Formula & Symmetry & Theory & BR (300 K, PBEsol) [GPa] \\
\hline
CoAl3O6 & R3 & PBEsol, Reuss's bound at 300 K & 238 \\
CdTl3Bi & I4mm & PBEsol, Reuss's bound at 300 K & 32.5 \\
xenotime TbPO4 & - & PBEsol, Reuss's bound at 300 K & 140 \\
Pd3Pb2S2 & I213 & PBEsol, Reuss's bound at 300 K & 61.4 \\
HfAuAl & F-43m & PBEsol, Reuss's bound at 300 K & 130.8 \\
SrZr3N4 & R-3m & PBEsol, Reuss's bound at 300 K & 200 \\
DySb & Fm-3m & PBEsol, Reuss's bound at 300 K & 65 \\
La2Yb2Sb3 & I213 & PBEsol, Reuss's bound at 300 K & 48 \\
Ba4Sb3 & I-43d & PBEsol, Reuss's bound at 300 K & 28.1 \\
ordered Ba0.875Ca0.125 & Im-3m & PBEsol, Reuss's bound at 300 K & 9.3 \\
TiMoC2 & P63/mmc & PBEsol, Reuss's bound at 300 K & 313 \\
Sc2PtGa3 & P3m1 & PBEsol, Reuss's bound at 300 K & 85 \\
CuGe2P2 & I41/amd & PBEsol, Reuss's bound at 300 K & 83.8 \\
La3Po4 & I-43d & PBEsol, Reuss's bound at 300 K & 49.1 \\
PaRu2P2 & P-3m1 & PBEsol, Reuss's bound at 300 K & 195 \\
LaAl2Si2 & P-3m1 & PBEsol, Reuss's bound at 300 K & 75 \\